DFT results

Cu_5/h-BN monolayer, lowest-energy structure found, unreacted with the surface by r²SCAN+rVV10 (remark: this method missed its lab check) → Eb/n relative to isolated adatoms (positive = attractive) 1.55 eV, dissociation energy for loss of one atom as an isolated adatom 1.98 eV, energy per atom relative to the bulk metal 2.01 eV, cluster binding energy per atom with respect to atoms in vacuum (> 0 if bound) 2.13 eV, E_frag (3 + 2 atoms, fragments adsorbed) 2.09 eV
Ni_3 on clean ZrN(100), lowest-energy structure found, unreacted with the surface by r²SCAN+rVV10 (remark: this method missed its lab check) → Eb/n relative to isolated adatoms (positive = attractive) 0.42 eV, energy per atom relative to the bulk metal 1.10 eV, cluster binding energy per atom with respect to atoms in vacuum (> 0 if bound) 3.75 eV
Co6 adsorbed on CH₃-terminated α-cristobalite SiO₂(101) (4.9 Si-CH₃/nm²), lowest-energy structure found, unreacted with the surface by r²SCAN+rVV10 (remark: this method missed its lab check; rests on an intact structure that is metastable against reacting with the surface) → Eb/n relative to isolated adatoms (positive = attractive) 2.00 eV, cluster binding energy per atom with respect to atoms in vacuum (> 0 if bound) 2.54 eV, E_frag (4 + 2 atoms, fragments adsorbed) 3.97 eV, E_frag (3 + 3 atoms, fragments adsorbed) 4.50 eV
2-atom In nucleus on a Cu(111) substrate, lowest-energy structure found, unreacted with the surface by r²SCAN+rVV10 (remark: this method missed its lab check) → Eb/n relative to isolated adatoms (positive = attractive) 0.00 eV, dissociation energy for loss of one atom as an isolated adatom 0.00 eV, cluster binding energy per atom with respect to atoms in vacuum (> 0 if bound) 2.92 eV
tantalum cluster (n = 4) on a bare TiN(111) substrate with an titanium-terminated surface, lowest-energy structure found, unreacted with the surface by r²SCAN+rVV10 (remark: this method missed its lab check; the program warned about an electronic state; the slab's magnetism may be an artefact) → Eb/n relative to isolated adatoms (positive = attractive) 0.89 eV, dissociation energy for loss of one atom as an isolated adatom 1.31 eV
a 2-atom In cluster on Ru(0001), with a full layer of H in fcc hollows, lowest form found, unreacted with the surface by RPBE (remark: the same calculation in r2SCAN+rVV10 missed its lab check) → Eb/n relative to isolated adatoms (positive = attractive) -0.04 eV, dissociation energy for loss of one atom as an isolated adatom -0.08 eV, cluster binding energy per atom with respect to atoms in vacuum (> 0 if bound) 1.86 eV
W_2 on Si(111):CH₃, one CH₃ per outermost Si atom, lowest-energy structure found, unreacted with the surface by DFT-PBEsol (remark: the same calculation in r2SCAN+rVV10 missed its lab check; rests on an intact structure that is metastable against reacting with the surface) → Eb/n relative to isolated adatoms (positive = attractive) 2.85 eV, dissociation energy for loss of one atom as an isolated adatom 5.70 eV
adsorbed palladium cluster of 4 atoms on single-layer MoS₂, lowest-energy structure found, unreacted with the surface by r²SCAN+rVV10 (remark: this method missed its lab check) → Eb/n relative to isolated adatoms (positive = attractive) 0.22 eV, dissociation energy for loss of one atom as an isolated adatom 0.37 eV, cluster binding energy per atom with respect to atoms in vacuum (> 0 if bound) 2.87 eV, E_frag (2 + 2 atoms, fragments adsorbed) 0.63 eV